Computed values

r²SCAN predicts that RbTi3NbO9 in Pmn21 has a rigidity modulus of 56 GPa and a Young's modulus E of 149 GPa.

r2SCAN+U gives triclinic Fe32O35 in No. 1 a computed VBM–CBM gap of 0.47 eV.

r2SCAN+U gives Sr8Cu7BeF32 in Immm a formation energy per atom of -3.15 eV per atom.

r²SCAN predicts that cubic Pt3In7 in No. 229 has a formation energy per atom of -0.54 eV per atom.